Nb5Ag (space group Cmmm) / mTASK / electronic density of states near the Fermi level (within about 0.4 eV): 0.858 states/eV per atom
La4MgAgPb2 (space group P4/mmm), 3/3 superlattice / r2SCAN meta-GGA / mean atomic volume: 30.9 Å³/atom
Cr2As (space group Fm-3m) / r2SCAN meta-GGA (remark: not the ground state) / calculated band gap: 0.00 eV
PdCd2Cu2Au2 (space group Pmm2), 1/1 superlattice / rSCAN / electronic density of states near the Fermi level (within about 0.4 eV): 0.299 states/eV per atom
chromium monoboride (CrB) (space group Cmcm) / BEEF-vdW (remark: doubtful: it includes the strain energy of another functional's geometry) / formation energy from the elements: -0.51 eV atom⁻¹; vs experiment: formation enthalpy -0.39 eV/atom (298.15 K)
SnSi2Ge2C (space group Pc), 2 + 2 superlattice / HSE06 hybrid DFT (remark: doubtful: it includes the strain energy of another functional's geometry) / formation energy from the elements: 0.37 eV atom⁻¹
Ba3GeO (space group Pm-3m) / SOGGA / mean atomic volume: 29.5 Å³/atom
AuAl (space group P21/m) / DFT (PBEsol) / formation energy from the elements: -0.43 eV atom⁻¹; vs experiment: AuAl (β): formation enthalpy -77.4 kJ/mol, or -0.401 eV/atom
RhAuCd2In2 (space group P4/mmm), 2/2 superlattice / HSE06 hybrid DFT / mean atomic volume: 22.3 Å³/atom
Co2ZrSi2 (space group I4/mmm) / r2SCAN meta-GGA / formation energy from the elements: -0.77 eV atom⁻¹
U2CuAuSn2 (space group P-6m2), 1/1 superlattice / HSE06 hybrid DFT / total magnetic moment per atom: 0.98 μ_B/atom
wurtzite magnesia (space group P63mc) / HSE06 hybrid DFT / isotropic shear modulus μ (Hill approximation): 50.05 GPa / Young's modulus (Voigt–Reuss–Hill average): 132.2 GPa / C11: 206.0 GPa / C12: 103.9 GPa / C13: 97.13 GPa / C33: 131.3 GPa; vs experiment: MgO (Fm-3m): shear modulus 132 GPa (298 K); MgO (phase not stated): Young's modulus 310 GPa (single crystal, 298 K, whisker, along whisker axis)
BaTaO3 (space group Pm-3m) / BEEF-vdW / electronic density of states near the Fermi level (within about 0.4 eV): 0.253 states/eV per atom
TiW (space group Pm-3m) / TM / electronic density of states near the Fermi level (within about 0.4 eV): 1.521 states/eV per atom
SrY2S4 (space group P2/m) / PET-MAD-S 1.6+D3(BJ) (machine-learned potential) / formation energy from the elements: -2.53 eV atom⁻¹
LaGdTa2O8 (space group P-1), 2/2 superlattice / DFT (PBEsol) / total magnetic moment per atom: 0.58 μ_B/atom
scandium(III) selenide (Sc2Se3), ultrathin sheet, parallel-stacked bilayer, Se on top of Sc / r2SCAN+D3(BJ) / electron affinity (EA): 4.96 eV
Ta2WAl (space group P4/mmm) / DFT (PBEsol) / mean atomic volume: 16.5 Å³/atom
Pb5SnS6 (space group P4/mmm) / DFT (PBEsol) / mean atomic volume: 25.4 Å³/atom
LaAuSbBi (space group Pmm2) / PBEsol+D3(BJ) / calculated band gap: 0.00 eV
MnFeAl4 (space group P4/mmm) / DFT (PBEsol) / transverse sound velocity vt of the polycrystalline aggregate: 4.655 km s⁻¹ / θD^el: 657.1 K
Zn3Ir3Co2 (space group Pmmm), 1 + 1 superlattice / PBEsol+DMFT / maximum long-time d-shell magnetic moment in the paramagnetic phase: 1.013 μB / largest instantaneous d-electron local moment: 1.649 μB / ratio of the quasiparticle effective mass to the band mass: 2.024
CrWB8 (space group P2/m), 1/1 superlattice / r2SCAN meta-GGA / crystallographic density Dx: 6.681 g/cm^3 / nearest-neighbor distance averaged over all atoms: 1.842 angstrom / length of lattice vector a: 4.877 angstrom / lattice parameter b: 2.921 angstrom / unit-cell edge length c: 5.624 angstrom / cell angle beta (conventional cell): 90.00 degrees
CsZnAs (space group P63/mmc) / PET-OMAD-S (machine-learned potential) / K0: 32 GPa